DFT results

Pd5Si in C2/m, interstitial O | r²SCAN (remark: with the framework broken) | O binding energy (one added atom) 0.42 eV
B20 NiSi, interstitial oxygen atom (O$_{i}$) | r²SCAN (remark: with the framework broken) | O binding energy (one added atom) 0.83 eV
Nb2Be3Si in Fmmm, interstitial O | r²SCAN | O binding energy (one added atom) 1.83 eV | relaxation volume Ω$_{rel}$ of an interstitial oxygen atom 6.5 Å^3 | change in total magnetization of the cell upon insertion of one O atom 0.00 μB
Sc$_4$Bi$_3$Te in #65, interstitial oxygen atom (O$_{i}$) | r2SCAN+rVV10 (remark: sensitive to the k-mesh) | O binding energy (one added atom) 3.77 eV
ZnZr$_6$N$_4$ in #63, interstitial oxygen atom (O$_{i}$) | r²SCAN | O binding energy (one added atom) 4.13 eV | relaxation volume Ω$_{rel}$ of an interstitial oxygen atom 6.3 Å^3 | change in total magnetization of the cell upon insertion of one O atom 0.00 μB
PbO$_2$ in #62, oxygen self-interstitial (O$_{i}$) | r²SCAN | O binding energy (one added atom) -1.17 eV | relaxation volume Ω$_{rel}$ of an interstitial oxygen atom 14.6 Å^3 | change in total magnetization of the cell upon insertion of one O atom 0.98 μB
alpha-Zr$_5$Si$_4$, interstitial oxygen atom (O$_{i}$) | r²SCAN | O binding energy (one added atom) 3.52 eV | relaxation volume Ω$_{rel}$ of an interstitial oxygen atom 7.7 Å^3 | change in total magnetization of the cell upon insertion of one O atom 0.00 μB
Zn$_2$Co$_3$O$_8$ in #186, oxygen self-interstitial (O$_{i}$) | r²SCAN | O binding energy (one added atom) -1.34 eV | relaxation volume Ω$_{rel}$ of an interstitial oxygen atom 6.1 Å^3 | change in total magnetization of the cell upon insertion of one O atom 0.00 μB | magnitude of the volume change on inserting one O atom 6.13 Å^3
V$_{12}$Al$_3$C$_8$ in #193, interstitial oxygen atom (O$_{i}$) | r²SCAN | O binding energy (one added atom) 3.32 eV | relaxation volume Ω$_{rel}$ of an interstitial oxygen atom 4.6 Å^3 | change in total magnetization of the cell upon insertion of one O atom 0.00 μB
rocksalt InP in #225, interstitial oxygen atom (O$_{i}$) | r²SCAN (remark: sensitive to the k-mesh) | O binding energy (one added atom) 2.23 eV
WCo$_7$ in #187, interstitial oxygen atom (O$_{i}$) | r²SCAN | O binding energy (one added atom) 1.07 eV | relaxation volume Ω$_{rel}$ of an interstitial oxygen atom 13.3 Å^3 | change in total magnetization of the cell upon insertion of one O atom 4.49 μB
Y$_3$InN in #221, interstitial oxygen atom (O$_{i}$) | r²SCAN | O binding energy (one added atom) 4.11 eV | relaxation volume Ω$_{rel}$ of an interstitial oxygen atom 6.7 Å^3 | change in total magnetization of the cell upon insertion of one O atom 0.00 μB
Pd$_4$Ge in #2, interstitial oxygen atom (O$_{i}$) | r²SCAN | O binding energy (one added atom) -0.09 eV | relaxation volume Ω$_{rel}$ of an interstitial oxygen atom 11.2 Å^3 | change in total magnetization of the cell upon insertion of one O atom 0.00 μB
Y5ZrN6 in C2/m, interstitial O | r²SCAN | O binding energy (one added atom) 1.94 eV | relaxation volume Ω$_{rel}$ of an interstitial oxygen atom 14.2 Å^3 | change in total magnetization of the cell upon insertion of one O atom 0.00 μB
SiO$_2$ in #12, oxygen self-interstitial (O$_{i}$) | r²SCAN | O binding energy (one added atom) -2.03 eV | relaxation volume Ω$_{rel}$ of an interstitial oxygen atom -26.5 Å^3 | change in total magnetization of the cell upon insertion of one O atom 0.00 μB
Sr$_3$Sn$_5$ in #63, interstitial oxygen atom (O$_{i}$) | r²SCAN | O binding energy (one added atom) 3.28 eV | relaxation volume Ω$_{rel}$ of an interstitial oxygen atom 12.5 Å^3 | change in total magnetization of the cell upon insertion of one O atom 0.00 μB